Calculated properties

Crystal & Symmetry & Method & Enthalpy of formation [eV per atom] \\
\hline
tetragonal yttrium ruthenium germanide Y5Ru2Ge & No. 140 & DFT-PBEsol & -0.45 \\
orthorhombic hafnium tantalum nitride HfTaN3 & No. 25 & DFT-r2SCAN & -1.35 \\